1. clean copper (111) surface, reaction [C2H3O2]* + Ru(dmbd)(CO)3 → [C2H3O2]Ru(dmbd)(CO)2* + CO (Ru(dmbd)(CO)3 = tricarbonyl(2,3-dimethylbutadiene)ruthenium) at a full inhibitor layer of acetic acid (bound by AcOH → C2H3O2* + ½ H2; 6.7 per nm²), 1.48 nm² slab cell, gas phase at 10 Pa: transition-state theory on r2SCAN+rVV10 (remark: not checked against measurements; an unconfirmed saddle; with estimated vibrations) log10 of the net rate per site in s⁻¹ at 150 °C, ignoring competing reactions -23.2, log10 of the net rate per site in s⁻¹ at 250 °C, ignoring competing reactions -19.5, log10 of the net rate per site in s⁻¹ at 350 °C, ignoring competing reactions -16.9
2. adsorbate-free Mo(110), C atom (in C2H5; bonded to 3 H and C, and to Mo of the surface) of reacted AlEt3 (split into C4H10Al (on Mo) and C2H5 (on Mo)), coverage 0.89 × 10¹⁴ cm⁻²: RPBE ΔSCF on r2SCAN+rVV10 geometries (remark: its lab check passed, but had no case like this; other products may be lower) C 1s core-electron binding energy (CEBE) from E_F on a scale anchored to one measured line 285.25 eV
3. Pt2Si (space group I4/mmm, #139): RPBE a 3.989 Å, c-axis lattice parameter 6.048 Å; vs measured: a = 3.933, c = 5.91 Å (tetragonal)
4. m-ZrO2 (-101) slab in vacuum (P21/c, 8 cation layers), adsorbate density 1 HCl/35 Å² on each face: one-shot HSE06 on r2SCAN+rVV10 orbitals and geometries (remark: not checked against measurements; sensitive to the arrangement of H; the k-mesh can miss a band edge) mean IE of the two faces 8.73 eV, EA (average of both surfaces) 3.45 eV, calculated band gap E_g (counting any surface states) 5.28 eV
5. α-Al2O3, carbon interstitial defect, charge 0, C1 symmetry, local vibrational mode: the 2nd highest of 2, an asymmetric Al-C-Al stretch: r2SCAN (remark: its lab check passed, but had no case like this) harmonic vibrational frequency 967 cm^-1, harmonic frequency with ¹³C substituted for ¹²C at the defect C atom 941 cm^-1
6. amorphous In-Ga-Zn-O (In:Ga:Zn = 10:1:1), In atom (bonded to 6 O; 3.22 Å from the defect) at interstitial H (charge -1; as a hydroxyl; nearest metals In at 2.6 Å, Ga at 2.6 Å, Ga at 2.8 Å, In at 2.8 Å and In at 3.1 Å): r2SCAN (remark: such values missed their lab check, which had only other elements; a learned potential made the glass; it may ionize in a larger cell; metals trap two of the electrons, and in HSE06 such forms are almost never as stable as charge +1; includes a lasting rearrangement of the glass) C_Q(¹¹⁵In) -236 MHz, electric field gradient asymmetry parameter 0.54
7. the gas-phase dissociative electron attachment e⁻ + SiH3(NiPr2) → SiH3⁻ + NiPr2: CCSD(T)//ωB97X-D3(BJ) (remark: not checked against measurements) thermochemical threshold at 0 K 2.38 eV
8. Al2Cu (space group I4/mcm, #140), Zr substituting for Al in an off-center position: LAK + defect scattering theory (remark: not checked against measurements; a host atom left its site as it relaxed) Δρ_0,avg/c in the dilute limit 12.3 μΩ cm per at.%
9. polar orthorhombic (Pca21) Hf0.5Zr0.5O2 with Er on 12.5% of the cation sites and compensating vacancies on 3.12% of the O sites, fully relaxed, single Hf14Zr14Er4O62 SQS: LDA (remark: not checked against measurements) orientationally averaged ε_∞ 5.16
10. NH2/NH-terminated β-Si3N4(0001) (6.0 NH2/nm², 6.0 NH/nm²), etch step (*N)2SnF2 + HF(g) + H2O(g) → (*N)SnF3···*NH + H2O(g) (HF adding across the Sn-N back bond, with H2O as the proton's relay; once the site has reacted with 1 HF; Sn in place of the reacting Si atom; the site also has a dative bond to *NH2), lateral cell size: 1.50 nm²: HSE06-D3(BJ)//r2SCAN+rVV10 bottom of the slab's unoccupied states relative to vacuum at the end of the step, with any evolved gas removed -0.98 eV
11. gaseous GeCl3(NCO), name: trichloro(isocyanato)germane: ωB97M-V//ωB97X-D3(BJ) N 2p contribution to the hole orbital after ionisation without geometry relaxation 52 %, O 2p contribution to the hole orbital after ionisation without geometry relaxation 30 %, Cl 3p contribution to the hole orbital after ionisation without geometry relaxation 15 %, root-mean-square radius of the orbital emptied on vertical ionisation 1.9 Å
12. isolated Ca⁰–Se⁰ atom pair, head-on approach along the lowest potential curve found, at the stated c.m. energy: scalar-relativistic PBE0 (remark: not checked against measurements) distance of closest approach at 1 eV 1.861 Å, distance of closest approach at 3 eV 1.779 Å, distance of closest approach at 10 eV 1.598 Å, distance of closest approach at 30 eV 1.339 Å, distance of closest approach at 100 eV 1.043 Å, distance of closest approach at 300 eV 0.779 Å
13. (2×2)-O/Ru(0001) (0.25 ML, hcp hollow), Ti atom (in Cl3Ti; bonded to 3 Cl, and to 2 O and Ru of the surface) of reacted TiCl4 (split into Cl3Ti (on O and Ru) and Cl (on Ru)), coverage 0.99 × 10¹⁴ cm⁻²: r2SCAN+rVV10 (remark: other products may be lower) shortest Ti–Cl bond length 2.21 Å, longest Ti–Cl bond length 2.47 Å, length of the shortest bond from titanium to surface oxygen 1.83 Å, longest Ti–O(surf) bond length 1.89 Å, Ti–Ru(surf) bond length 2.67 Å, vertical distance above the highest heavy atom of the adsorbate-free surface 1.4 Å
14. AlN (space group P6_3mc, #186), brittle cleavage parallel to the (11-20) crystallographic plane, WZ, layer spacing at cut 1.55 Å, both faces Al–N terminated: r2SCAN energy per unit area to pull the two half-crystals rigidly apart by 1.05 Å 3.850 J/m2, energy per unit area to pull the two half-crystals rigidly apart by 1.4 Å 4.745 J/m2, energy per unit area to pull the two half-crystals rigidly apart by 1.9 Å 5.443 J/m2, energy per unit area to pull the two half-crystals rigidly apart by 2.6 Å 5.835 J/m2, energy per unit area to pull the two half-crystals rigidly apart by 3.6 Å 5.993 J/m2, rigid separation energy in the large-separation limit 6.031 J/m2
15. otherwise H-covered Si(001)-2×1, reaction SnH4(g) → SnH3* + H* (dissociative adsorption; SnH3 goes to the Ge atom and H to the Si atom) at the two atoms of one dimer (bare Si and bare Ge), 2.36 nm² cell: RPBE//r2SCAN+rVV10 (remark: r2SCAN+rVV10 missed its lab check on barriers) barrier height referenced to the adsorbed state -0.14 eV, relative energy of the transition state (zero = separated reactants) -0.07 eV, activation energy for the back reaction 1.71 eV, overall kinetic barrier (largest cumulative energy climb between any state and a later one) 0.07 eV
16. Si2W (space group I4/mmm, #139), vacancy-mediated migration of copper, substitutional on the W site, paired with V_W: optB86b-vdW on r2SCAN geometries (remark: the same calculation in r2SCAN missed its lab check; may not be converged with the cell's size; an upper bound) extrinsic diffusion activation energy (fixed vacancy concentration) 6.24 eV
17. amorphous ternary oxide containing indium and gallium in a mole ratio of 1 to 1, O atom (of a hydroxyl; neighbours Ga at 1.92 Å (which has 5 O), In at 2.21 Å (6 O), In at 2.52 Å (6 O); H at 0.969 Å; 0.97 Å from the defect) at interstitial H (charge +1; as a hydroxyl; nearest metals Ga at 2.4 Å, In at 2.6 Å, Ga at 2.9 Å, In at 3.0 Å and In at 3.2 Å), broadened by 1 eV, energy scale aligned to the experimental peak of ZnO: LAK with a full core hole on r2SCAN geometries (remark: not checked against measurements; a learned potential made the glass) X-ray absorption cross-section σ at O K-edge peak 1 of 2 1.38 Mb, O K-edge XANES peak height (absolute cross section, 2nd of 2 peaks) 0.90 Mb
18. reaction Mo((CH3)3CNH)(NH2)* + H* → Mo(NH2)* + (CH3)3CNH2* on Mo/N-terminated β-Mo2N(001): harmonic transition-state theory on r2SCAN+rVV10//rev-vdW-DF2 (remark: the same calculation in rev-vdW-DF2 missed its lab check on barriers; only an estimate, as no saddle converged) log10 of the reverse reaction rate per site in s⁻¹ at unit coverages and 300 °C 6.8
19. cubic Laves phase HfNi2, r2SCAN-relaxed structure: r2SCAN ρ₀λ product (constant mean free path approximation) 15.6 ×10⁻¹⁶ Ω m²
20. O at an interstitial site in amorphous In-Zn oxide (In:Zn = 1:3 at. ratio), at a site where it rests at charge 0 as a peroxide ion, with O bonded to Zn at 2.00 Å, Zn at 2.08 Å, Zn at 2.22 Å, and O bonded to Zn at 2.04 Å, In at 2.13 Å, Zn at 2.13 Å: HSE06 (remark: a learned potential made the glass; not checked against measurements, and a related check on crystals missed; the RPA puts such levels lower in energy; one site in one model) (0/−2) defect level below the bottom of the conduction band 0.57 eV
21. gaseous Rh(allyl)(CO)3⁺, doublet, cation of: (allyl)tricarbonylrhodium: ωB97X-D3(BJ) zero-point energy 2.617 eV
22. isolated Al⁰–Ir⁰ atom pair, zero of energy at infinitely separated atoms, lowest electronic state obtained: scalar-relativistic Hartree-Fock (remark: not checked against measurements; lacks spin-orbit coupling, which matters here) V(r = 1.5 Å) 12.07 eV, V(r = 1.6 Å) 7.051 eV, V(r = 1.8 Å) 1.732 eV, V(r = 2 Å) -0.234 eV
23. gaseous LaOBr, name: bromooxolanthanum: ωB97M-V without VV10//ωB97X-D3(BJ) (remark: not checked against measurements) average static electronic dipole polarizability 9.67 Å3
24. gaseous Rh(C5Me5)(CO), name: carbonyl(pentamethylcyclopentadienyl)rhodium: ωB97M-V//ωB97X-D3(BJ) (remark: a ground state's spin is unsure) E_el(S = 1) − E_el(S = 0) 0.11 eV